Simulation summary

* Ag8Sn [I4/mmm], (001) surface, 4.1 Å film: r2SCAN surface formation energy 0.95 J m⁻²
* (010) HgPb2S3 surface [C2/m, No. 12], 14.8 Å thick film: PET-OMat-S (machine-learned potential) surface formation energy 0.14 J m⁻²